{"formula": "porous carbon-doped oxide (SiCOH) with a methyl-to-silicon ratio of 2:3 (Si27C18O45H54 supercell)", "case": "reaction Si-O + H2 → Si-H + H-O of one molecule with one Si-O bond, one site picked for a low-lying TS, d(Si–O) = 1.62 Å, ∠Si–O–Si = 136°, attacked Si bound to 3 O + 1 C, leaving O to 2 Si", "xc": "rev-vdW-DF2 on r2SCAN+rVV10 geometries", "remark": "not checked against measurements; the glass is a bond-switching model", "initial-state energy (molecule next to the bond) referenced to the free gas and the bare glass [eV]": -0.11}
{"formula": "phosphosilicate glass (P/Si molar ratio 0.125, simulated as Si32P4O74)", "case": "reaction Si-O + H2O → Si-OH + H-O of one molecule with one Si-O bond, single site chosen for a low-energy product: bond length 1.65 Å, Si under attack bound to 4 O, departing O bound to 1 P and 1 Si with a bond angle of 130°", "xc": "r2SCAN on r2SCAN+rVV10 geometries", "remark": "not checked against measurements; the glass is a bond-switching model", "initial-state energy (molecule next to the bond) referenced to the free gas and the bare glass [eV]": -0.26}
{"formula": "bond-switching model of amorphous SiO2 at normal density", "case": "reaction Si-O + H2O → Si-OH + H-O of one molecule with one Si-O bond, for one 1.64 Å Si–O bond selected for low product energy, attacked Si coordinated by 4 O, leaving O by 2 Si, Si–O–Si angle 143°", "xc": "rev-vdW-DF2 on r2SCAN+rVV10 geometries", "remark": "not checked against measurements; the glass is a bond-switching model", "initial-state energy (molecule next to the bond) referenced to the free gas and the bare glass [eV]": -0.18}
{"formula": "Si28B6P4O75 model of BPSG with three B and two P for every 14 Si", "case": "reaction P-O + NH3 → P-NH2 + H-O of one molecule with one P-O bond, at one 1.58 Å bond picked for a low transition state and for a low product, with the attacked P bonded to 4 O, and the leaving O to 1 P and 1 Si at an angle of 122° to the bond", "xc": "r2SCAN on r2SCAN+rVV10 geometries", "remark": "not checked against measurements; the glass is a bond-switching model; other bonds change too", "initial-state energy (molecule next to the bond) referenced to the free gas and the bare glass [eV]": -0.74}
{"formula": "OH-containing amorphous SiO2 (OH/Si molar ratio 1/6, cell composition Si36O75H6)", "case": "reaction Si-OH + H2O → Si-OH + H2O of one molecule with one Si-OH bond, attack at Si with 4 O nearest neighbors, breaking a typical 1.62 Å bond to O, which has 1 H and 1 Si as neighbors and a bond angle of 118°", "xc": "rev-vdW-DF2 on r2SCAN+rVV10 geometries", "remark": "not checked against measurements; the glass is a bond-switching model", "initial-state energy (molecule next to the bond) referenced to the free gas and the bare glass [eV]": -0.45}
{"formula": "amorphous SiBCN with 8% H (modelled as Si28B24N54C8H10)", "case": "reaction Si-C + NH3 → Si-NH2 + H-C of one molecule with one Si-C bond, at one 1.81 Å bond picked as typical, with the attacked Si bonded to 2 N and 2 C, and the leaving C to 2 B and 2 Si at angles of 81°, 104° and 132° to the bond", "xc": "r2SCAN+rVV10", "remark": "not checked against measurements; the glass is a bond-switching model; this glass's gap and easiest reactions may be those of defects", "initial-state energy (molecule next to the bond) referenced to the free gas and the bare glass [eV]": -0.73}
{"formula": "amorphous Si36N22C28H54 (SiCN:H, [H] = 39 at.%)", "case": "reaction Si-N + NH3 → Si-NH2 + H-N of one molecule with one Si-N bond, one typical 1.72 Å Si–N bond, bonded neighbours: 2 N and 2 C for the target Si, 3 Si for the outgoing N, whose back-bonds lie at 113° and 121° to the bond", "xc": "r2SCAN+rVV10", "remark": "not checked against measurements; the glass is a bond-switching model", "initial-state energy (molecule next to the bond) referenced to the free gas and the bare glass [eV]": -0.41}
{"formula": "Si30C10O55H30 supercell representing OSG (SiCOH) with 1 terminal methyl per 3 Si", "case": "reaction Si-CH3 + H2O → Si-OH + CH4 of one molecule with one Si-CH3 bond, single site chosen for a low-energy transition state: bond length 1.83 Å, Si under attack with 3 O and 1 C neighbors, departing C with 3 H and 1 Si neighbors and angles to the bond of 110°, 111° and 112°", "xc": "rev-vdW-DF2 on r2SCAN+rVV10 geometries", "remark": "not checked against measurements; the glass is a bond-switching model", "initial-state energy (molecule next to the bond) referenced to the free gas and the bare glass [eV]": 0.11}
{"formula": "hydrogen-free a-SiOC containing 9 at.% carbon (Si42C10O64 cell)", "case": "reaction Si-O + HF → Si-F + H-O of one molecule with one Si-O bond, a single typical 1.63 Å bond between the attacked Si (bound to 4 O) and the leaving O (bound to 2 Si, bond angle 134°)", "xc": "r2SCAN on r2SCAN+rVV10 geometries", "remark": "not checked against measurements; the glass is a bond-switching model", "initial-state energy (molecule next to the bond) referenced to the free gas and the bare glass [eV]": -0.26}
{"formula": "amorphous silicon oxyfluoride (SiOF) whose F atomic fraction is 7% (represented by Si36F8O68)", "case": "reaction Si-F + HBr → Si-Br + HF of one molecule with one Si-F bond, at one typical bond of length 1.58 Å, where the Si under attack is bound to F at 1.58 Å and three O at 1.60, 1.62 and 1.62 Å, and the departing F to 1 Si", "xc": "r2SCAN+rVV10", "remark": "not checked against measurements; the glass is a bond-switching model", "initial-state energy (molecule next to the bond) referenced to the free gas and the bare glass [eV]": -0.41}
{"formula": "SiOCN glass (H atomic fraction 11%, model stoichiometry Si40O40N18C10H14)", "case": "reaction Si-O + HF → Si-F + H-O of one molecule with one Si-O bond, one typical scissile bond of 1.66 Å, first coordination shell of the attacked Si: 2 O, 1 N, 1 C, of the leaving O: 2 Si subtending 120°", "xc": "PBE0-D3(BJ) on r2SCAN+rVV10 geometries", "remark": "not checked against measurements; the glass is a bond-switching model", "initial-state energy (molecule next to the bond) referenced to the free gas and the bare glass [eV]": -0.43}
{"formula": "a-SiOₓ (x = 1.5, Si44O66 model)", "case": "reaction Si-O + H2O → Si-OH + H-O of one molecule with one Si-O bond, for one 1.63 Å Si–O bond selected for low product energy, attacked Si coordinated by 4 O, leaving O by 2 Si, Si–O–Si angle 153°", "xc": "rev-vdW-DF2 on r2SCAN+rVV10 geometries", "remark": "not checked against measurements; the glass is a bond-switching model", "initial-state energy (molecule next to the bond) referenced to the free gas and the bare glass [eV]": -0.53}
{"formula": "amorphous hydrogenated silicon carbide (a-SiC:H) containing 42 at.% hydrogen (Si40C44H60 model)", "case": "reaction Si-H + H2O → Si-OH + H2 of one molecule with one Si-H bond, at one typical bond of length 1.48 Å, where the Si under attack is bound to H at 1.48 Å and three C at 1.87, 1.89 and 1.90 Å, and the departing H to 1 Si", "xc": "r2SCAN+rVV10", "remark": "not checked against measurements; the glass is a bond-switching model", "initial-state energy (molecule next to the bond) referenced to the free gas and the bare glass [eV]": -0.35}
{"formula": "hydrogenated amorphous silicon nitride (SiN:H) with 20% H (modelled as Si44N62H26)", "case": "reaction Si-H + H2 → Si-H + H2 of one molecule with one Si-H bond, at one 1.49 Å bond picked for a low transition state, with the attacked Si bonded to 1 H and 3 N, and the leaving H to 1 Si", "xc": "r2SCAN+rVV10", "remark": "not checked against measurements; the glass is a bond-switching model", "initial-state energy (molecule next to the bond) referenced to the free gas and the bare glass [eV]": -0.04}
{"formula": "ZrSiO4 in non-crystalline form", "case": "reaction Si-O + H2O → Si-OH + H-O of one molecule with one Si-O bond, attack on Si in one SiO4 unit, breaking a representative 1.58 Å bond to the O that bridges 1 Si and 1 Zr at 140°", "xc": "PBE0-D3(BJ) on r2SCAN+rVV10 geometries", "remark": "not checked against measurements; a learned potential made the glass; other bonds change too; the search is unsure in glasses with a metal", "initial-state energy (molecule next to the bond) referenced to the free gas and the bare glass [eV]": -1.03}
{"formula": "BSG oxide with a 4:15 B-to-Si atomic ratio (simulation cell Si30B8O72)", "case": "reaction Si-O + HF → Si-F + H-O of one molecule with one Si-O bond, one bond selected for low ETS, r = 1.62 Å, CN(attacked Si) = 4 O, CN(leaving O) = 2 Si, θ(Si–O–Si) = 130°", "xc": "PBE0-D3(BJ) on r2SCAN+rVV10 geometries", "remark": "not checked against measurements; the glass is a bond-switching model", "initial-state energy (molecule next to the bond) referenced to the free gas and the bare glass [eV]": -0.31}
{"formula": "organosilicate glass (SiCOH) with 25% of the bridging O atoms replaced by CH2 (Si32C16O48H32 supercell)", "case": "reaction Si-C + NH3 → Si-NH2 + H-C of one molecule with one Si-C bond, a single typical 1.87 Å bond between the attacked Si (bound to 2 O, 2 C) and the leaving C (bound to 2 H, 2 Si, angles to the bond 108°, 108°, 120°)", "xc": "PBE0-D3(BJ) on r2SCAN+rVV10 geometries", "remark": "not checked against measurements; the glass is a bond-switching model", "initial-state energy (molecule next to the bond) referenced to the free gas and the bare glass [eV]": -0.24}
{"formula": "Al2O3 in non-crystalline form", "case": "reaction Al-O + H2 → Al-H + H-O of one molecule with one Al-O bond, representative scissile bond of 1.79 Å, attacked Al center 5-fold coordinated by O, departing O 3-fold by Al, angled 121° and 129° from that bond", "xc": "PBE0-D3(BJ) on r2SCAN+rVV10 geometries", "remark": "not checked against measurements; a learned potential made the glass; the search is unsure in glasses with a metal", "initial-state energy (molecule next to the bond) referenced to the free gas and the bare glass [eV]": 0.90}
{"formula": "amorphous hydrogenated silicon with 10 at.% hydrogen content (simulated as H12Si108)", "case": "reaction Si-H + H2O → Si-OH + H2 of one molecule with one Si-H bond, at one 1.5 Å bond picked for a low product, with the attacked Si bonded to 1 H and 3 Si, and the leaving H to 1 Si", "xc": "r2SCAN+rVV10", "remark": "not checked against measurements; a learned potential made the glass; some cells of the glass have a lower form", "initial-state energy (molecule next to the bond) referenced to the free gas and the bare glass [eV]": -0.18}
{"formula": "LaAlO3 in non-crystalline form", "case": "reaction La-O + NH3 → La-NH2 + H-O of one molecule with one La-O bond, at one representative 2.33 Å La–O bond, attacked La coordinated by 7 O, leaving O by 1 Al and 2 La at 98° and 131° to that bond", "xc": "rev-vdW-DF2 on r2SCAN+rVV10 geometries", "remark": "not checked against measurements; a learned potential made the glass; other bonds change too; the search is unsure in glasses with a metal", "initial-state energy (molecule next to the bond) referenced to the free gas and the bare glass [eV]": 1.56}
{"formula": "HfO2 in non-crystalline form", "case": "reaction Hf-O + H2 → Hf-H + H-O of one molecule with one Hf-O bond, breaking one 2.35 Å bond, chosen for its low saddle-point energy, between an attacked Hf with 6 O ligands and a leaving O linking 3 Hf at 101° and 139° to the bond", "xc": "r2SCAN on r2SCAN+rVV10 geometries", "remark": "not checked against measurements; a learned potential made the glass; the search is unsure in glasses with a metal", "initial-state energy (molecule next to the bond) referenced to the free gas and the bare glass [eV]": 0.58}
{"formula": "HfAl2O5 in non-crystalline form", "case": "reaction Hf-O + H2O → Hf-OH + H-O of one molecule with one Hf-O bond, at one representative 2 Å Hf–O bond, attacked Hf coordinated by 7 O, leaving O by 1 Al and 2 Hf at 103° and 121° to that bond", "xc": "rev-vdW-DF2 on r2SCAN+rVV10 geometries", "remark": "not checked against measurements; a learned potential made the glass; the search is unsure in glasses with a metal", "initial-state energy (molecule next to the bond) referenced to the free gas and the bare glass [eV]": 0.23}